First-principles data

Compound; Space group; System; Method; Remark; Result
HfGe2SiO8; Pm; neutral vacant Ge site (Va(Ge)) (site 1 of 2), 48-atom cell; N12; doubtful: the moment doesn't fit the electron count, so bands are partly filled on this k-mesh; "theoretical widest gap near the Fermi level 2.173 eV; theoretical gap between filled and empty levels 0.000 eV"
CuGaBr4; I-4; Cl substitutional on Br (Cl(Br)), 1 in 20; HSE03; -; "theoretical widest gap near the Fermi level 3.280 eV; theoretical gap between filled and empty levels 3.280 eV"
KSrBr3; R-3; Se substitutional on Br (Se(Br)), 16.7% Se; r2SCANh; -; "theoretical widest gap near the Fermi level 3.083 eV; theoretical gap between filled and empty levels 1.798 eV; net spin moment of the cell 1 μB; largest spin moment on one atom 0.523 μB"
Sn2Ge2SeTe3; R3m; -; HSE06; -; "theoretical widest gap near the Fermi level 0.602 eV; theoretical gap between filled and empty levels 0.602 eV"
InGa4BP6; P1; neutral vacant P site (Va(P)) (site 6 of 6), 24-atom cell; HSE06; -; "theoretical widest gap near the Fermi level 0.574 eV; theoretical gap between filled and empty levels 0.000 eV"
Nb4Pt5Sn5; I-4; neutral Nb-on-Sn antisite defect (Nb(Sn)) (4-fold site), 28-atom cell; HSE06; -; "theoretical widest gap near the Fermi level 0.719 eV; theoretical gap between filled and empty levels 0.719 eV; net spin moment of the cell 1 μB; largest spin moment on one atom 0.429 μB"
cubic CaSiO3 perovskite; -; Ir substitutional on Ca (Ir(Ca)), 1 in 7; HSE06; doubtful; theoretical widest gap near the Fermi level 2.845 eV
Ge2Bi2Te5; R3m; Mg substituting for Bi (site 1 of 2), 12.5% Mg; optB86b-vdW; -; "theoretical widest gap near the Fermi level 0.436 eV; theoretical gap between filled and empty levels 0.000 eV"
Sc3In2GaN6; Pm; -; HSE03; -; "theoretical widest gap near the Fermi level 1.799 eV; theoretical gap between filled and empty levels 1.799 eV"
Cu2ZnSiSe2Te2; Fmm2; neutral vacant Zn site (Va(Zn)), 32-atom cell; HSE06; -; "theoretical widest gap near the Fermi level 0.809 eV; theoretical gap between filled and empty levels 0.000 eV"
Na5InS4; P21/m; neutral vacant Na site (Va(Na)) (site 3 of 4), 40-atom cell; DD-r2SCANH; -; "theoretical widest gap near the Fermi level 3.260 eV; largest spin moment on one atom 0.071 μB"
MgCd2STe2; P3m1; -; vdW-DF3-opt2; -; "theoretical widest gap near the Fermi level 0.336 eV; theoretical gap between filled and empty levels 0.336 eV"